Relaxed structures from a DFT study of the reaction MoCl5* → MoCl4* + Cl* on Si-terminated tetragonal MoSi2(112) precovered with 6.5 CH3 per nm²

They can include metastable forms and reference structures, such as a clean host or a free molecule. Learned potentials proposed many of the starting structures, and made any amorphous part.

A slab (C8H24Mo24Si60), relaxed in rev-vdW-DF2 with the first 48 atoms held:
116
Lattice="12.8556 0 0 -3.222 9.6417 0 0 0 30" pbc="T T F"
Si 3.178 3.18 6
Si 9.606 3.18 6
Si -0.039 6.394 6
Si 6.389 6.394 6
Si 3.172 9.608 6
Si 9.6 9.608 6
Si 5.609 2.397 6.673
Si 12.036 2.397 6.673
Si 2.392 5.611 6.673
Si 8.82 5.611 6.673
Si -0.825 8.825 6.673
Si 5.603 8.825 6.673
Mo 1.581 1.583 7.321
Mo 8.009 1.583 7.321
Mo 4.793 4.797 7.321
Mo 11.22 4.797 7.321
Mo 1.576 8.011 7.321
Mo 8.004 8.011 7.321
Si 3.982 0.769 7.968
Si 10.41 0.769 7.968
Si 0.765 3.983 7.968
Si 7.193 3.983 7.968
Si 3.977 7.197 7.968
Si 10.404 7.197 7.968
Si 3.196 3.199 8.641
Si 9.624 3.199 8.641
Si -0.02 6.413 8.641
Si 6.407 6.413 8.641
Si 3.191 9.627 8.641
Si 9.619 9.627 8.641
Mo 5.597 2.385 9.289
Mo 12.024 2.385 9.289
Mo 2.38 5.599 9.289
Mo 8.808 5.599 9.289
Mo -0.836 8.813 9.289
Mo 5.591 8.813 9.289
Si 1.57 1.571 9.937
Si 7.997 1.571 9.937
Si 4.781 4.785 9.937
Si 11.209 4.785 9.937
Si 1.564 7.999 9.937
Si 7.992 7.999 9.937
Si 4 0.787 10.609
Si 10.428 0.787 10.609
Si 0.784 4.001 10.609
Si 7.212 4.001 10.609
Si 3.995 7.215 10.609
Si 10.423 7.215 10.609
Mo 3.188 9.635 11.245
Mo 9.606 9.618 11.207
Mo 3.204 3.206 11.254
Mo 9.627 3.2 11.265
Mo -0.025 6.405 11.261
Mo 6.425 6.412 11.297
Si 5.615 2.408 11.873
Si 12.038 2.365 11.904
Si 2.403 5.609 11.875
Si 5.615 8.838 11.881
Si -0.856 8.854 11.878
Si 8.815 5.611 12.006
Si -1.558 4.756 12.545
Si 7.995 1.578 12.722
Si 1.55 8.016 12.732
Si 8.082 8.075 12.705
Si 1.557 1.534 12.767
Si 4.757 4.792 12.751
Mo 3.997 0.794 13.115
Mo 0.819 3.99 13.119
Mo -2.352 7.234 13.135
Mo 3.971 7.24 13.104
Mo 10.421 0.815 13.155
Mo 7.184 3.957 13.16
Si 3.164 3.145 13.829
Si -0.006 6.358 13.835
Si 6.25 6.539 13.804
Si 3.13 9.597 13.812
Si 9.591 3.157 13.861
Si -0.448 2.089 14.449
Si 9.413 9.261 14.422
Si 5.642 2.345 14.483
Si 2.414 5.702 14.494
Si -0.729 8.854 14.479
Si 5.458 9.03 14.519
Si 10.272 5.353 14.713
H 7.367 4.453 15.143
C 6.994 5.535 15.239
H 7.858 6.077 15.652
H 6.2 5.47 16.001
C -0.291 2.421 16.331
H 8.629 7.847 16.333
C 8.95 8.896 16.255
C 5.639 2.36 16.392
C 2.458 5.635 16.401
C -0.443 8.781 16.369
C 5.348 8.978 16.429
H -0.192 3.502 16.497
H 0.639 8.645 16.533
C 10.542 5.229 16.599
H 8.131 9.536 16.605
H 0.632 1.941 16.695
H 3.483 5.403 16.733
H 4.377 8.569 16.747
H 2.495 0.1 16.828
H 8.687 0.352 16.842
H 4.977 1.574 16.784
H 6.66 2.19 16.771
H 5.288 3.332 16.773
H 1.773 4.879 16.811
H 2.19 6.624 16.806
H 6.148 8.35 16.849
H 11.715 2.041 16.916
H -1.266 5.451 16.856
H -0.989 7.968 16.869
H 9.809 9.035 16.927
H 10.275 4.245 17.009
H 9.918 5.999 17.081
